initially bare (110) surface of rutile GeO2 after exchanging 0.9 oxygen atoms per square nanometer for 2 chlorine atoms apiece, periodic surface cell, 1.07 nm² in area by r2SCAN+rVV10 (remark: sensitive to the slab's thickness) => shift of the vacuum level from the unmodified surface (against the potential deep in the slab) 0.01 eV
α-quartz SiO2(10-10) with 7.6 vicinal silanols per nm², after adsorbing 0.8 HF per nm², periodic surface cell, 1.31 nm² in area by r2SCAN+rVV10 => shift of the vacuum level from the unmodified surface (against the potential deep in the slab) 0.00 eV
Ge(111), with one H on each top Ge atom, after adsorbing 0.8 HCl per nm², 1.25 nm² cell by HSE06//r2SCAN+rVV10 (remark: a rebuilt layer, which a real surface needn't reach; r2SCAN+rVV10 missed its lab check on level shifts) => shift of the vacuum level from the unmodified surface (against the potential deep in the slab) 0.54 eV
initially bare InP(110), after adsorbing 2.0 O per nm², 1.47 nm² cell by HSE06//r2SCAN+rVV10 (remark: a rebuilt layer, which a real surface needn't reach; r2SCAN+rVV10 missed its lab check on level shifts) => shift of the vacuum level from the unmodified surface (against the potential deep in the slab) 0.00 eV
restructured, hydroxylated tetragonal-phase SrTiO3(001) slab, SrO-terminated, with OH bridging pairs of Sr and lattice OH, 1.7 OH per square nanometre swapped for F, periodic surface cell, 1.21 nm² in area by r2SCAN+rVV10 => shift of the vacuum level from the unmodified surface (against the potential deep in the slab) 0.56 eV
initially bare α-Al2O3(1-102), after replacing 8.2 O per nm² by S, periodic surface cell, 1.22 nm² in area by rev-vdW-DF2//r2SCAN+rVV10 (remark: a rebuilt layer, which a real surface needn't reach) => shift of the vacuum level from the unmodified surface (against the potential deep in the slab) 1.99 eV
restructured a-Si3N4 bearing F and NH, with 5.2 HF nm⁻² adsorbed, periodic surface cell, 1.16 nm² in area by RPBE//r2SCAN+rVV10 (remark: a rebuilt layer, which a real surface needn't reach; one patch of a glass that a learned potential made) => shift of the vacuum level from the unmodified surface (against the potential deep in the slab) -1.31 eV
reorganized amorphous Ta2O5 surface with OH termination after HCl adsorption to a coverage of 1.6 nm⁻², periodic surface cell, 1.27 nm² in area by rev-vdW-DF2//r2SCAN+rVV10 (remark: one patch of a glass that a learned potential made; the starting surface has a lower form) => shift of the vacuum level from the unmodified surface (against the potential deep in the slab) 0.75 eV
GaAs(110) + 2.2 O/nm² (adsorbed on the bare surface), periodic surface cell, 1.35 nm² in area by HSE06//r2SCAN+rVV10 (remark: a rebuilt layer, which a real surface needn't reach; r2SCAN+rVV10 missed its lab check on level shifts) => shift of the vacuum level from the unmodified surface (against the potential deep in the slab) -0.15 eV
rearranged hydroxyl-terminated (OH) hexagonal La2O3(0001) slab after HCl adsorption at 3.3 molecules nm⁻², periodic surface cell, 1.20 nm² in area by HSE06//r2SCAN+rVV10 (remark: a rebuilt layer, which a real surface needn't reach) => shift of the vacuum level from the unmodified surface (against the potential deep in the slab) 1.58 eV
initially bare In0.5Ga0.5As(110), after adsorbing 12.3 Cl per nm², 1.46 nm² cell by HSE06//r2SCAN+rVV10 (remark: a rebuilt layer, which a real surface needn't reach; r2SCAN+rVV10 missed its lab check on level shifts; the alloy is an ordered stand-in) => shift of the vacuum level from the unmodified surface (against the potential deep in the slab) 1.62 eV
hydroxylated bixbyite Y2O3(111) (3.1 bridging OH/nm²) after adsorption of 3.1 HCl/nm², periodic surface cell, 1.94 nm² in area by HSE06//r2SCAN+rVV10 (remark: a rebuilt layer, which a real surface needn't reach) => shift of the vacuum level from the unmodified surface (against the potential deep in the slab) 0.92 eV
initially bare GaN(10-10), after replacing 2 N by 3 O at 3.0 places per nm², periodic surface cell, 0.99 nm² in area by HSE06//r2SCAN+rVV10 => shift of the vacuum level from the unmodified surface (against the potential deep in the slab) 1.57 eV
originally bare m-WO3(001) slab with 5.5 S atoms/nm² substituted on O sites, periodic surface cell, 1.08 nm² in area by rev-vdW-DF2//r2SCAN+rVV10 => shift of the vacuum level from the unmodified surface (against the potential deep in the slab) -0.82 eV
hydroxylated (111) face of MgO with bromine in place of 1.1 of the original 13.1 bridge-bonded OH groups per square nanometer, periodic surface cell, 0.92 nm² in area by rev-vdW-DF2//r2SCAN+rVV10 => shift of the vacuum level from the unmodified surface (against the potential deep in the slab) 1.32 eV
initially unpassivated silicon (111), 2×2 adatom model with rest atoms, after adsorbing 11.7 bromine atoms per nm², periodic surface cell, 1.53 nm² in area by r2SCAN+rVV10 (remark: a rebuilt layer, which a real surface needn't reach; this coverage is unstable against its neighbours, or a lower structure was missed; this method missed its lab check on level shifts) => shift of the vacuum level from the unmodified surface (against the potential deep in the slab) 0.75 eV
initially bare rutile SnO2(110) surface at HF coverage of 3.1 nm⁻², periodic surface cell, 1.29 nm² in area by RPBE//r2SCAN+rVV10 (remark: sensitive to the slab's thickness) => shift of the vacuum level from the unmodified surface (against the potential deep in the slab) 0.22 eV
a rearranged form of fluorinated wurtzite ZnO(10-10), with F, after replacing 1.5 O per nm² by 2 F each, 1.34 nm² cell by HSE06//r2SCAN+rVV10 (remark: a rebuilt layer, which a real surface needn't reach) => shift of the vacuum level from the unmodified surface (against the potential deep in the slab) 0.18 eV
initially bare α-MoO3(010), after replacing 3.1 O per nm² by 2 Cl each, 1.29 nm² cell by rev-vdW-DF2//r2SCAN+rVV10 (remark: a rebuilt layer, which a real surface needn't reach; the slab may be too thin) => shift of the vacuum level from the unmodified surface (against the potential deep in the slab) -0.73 eV
pristine Cu2O(111) after adsorption of 9.7 HCl/nm², periodic surface cell, 1.24 nm² in area by rev-vdW-DF2//r2SCAN+rVV10 (remark: a rebuilt layer, which a real surface needn't reach) => shift of the vacuum level from the unmodified surface (against the potential deep in the slab) 0.40 eV
H-saturated 4H-SiC(000-1) (one H on each topmost C) after 6.1 H/nm² of adsorption, periodic surface cell, 0.98 nm² in area by RPBE//r2SCAN+rVV10 (remark: a rebuilt layer, which a real surface needn't reach; on the hexagonally stacked one of this polytype's two terraces; r2SCAN+rVV10 missed its lab check on level shifts) => shift of the vacuum level from the unmodified surface (against the potential deep in the slab) 0.41 eV
restructured pre-fluorinated monoclinic HfO2(-111) carrying F, following adsorption of 0.8 HF molecules per nm², periodic surface cell, 1.31 nm² in area by rev-vdW-DF2//r2SCAN+rVV10 (remark: a rebuilt layer, which a real surface needn't reach) => shift of the vacuum level from the unmodified surface (against the potential deep in the slab) -0.34 eV
hydroxylated anatase TiO2(001) surface bearing 4.7 terminal OH/nm², after 4.7 OH/nm² were substituted by Cl, periodic surface cell, 1.28 nm² in area by HSE06//r2SCAN+rVV10 => shift of the vacuum level from the unmodified surface (against the potential deep in the slab) 0.65 eV
HCl/a-InGaZnO4 (coverage 7.7 nm⁻², clean starting surface), periodic surface cell, 1.16 nm² in area by r2SCAN+rVV10 (remark: a rebuilt layer, which a real surface needn't reach; one patch of a glass that a learned potential made) => shift of the vacuum level from the unmodified surface (against the potential deep in the slab) 0.45 eV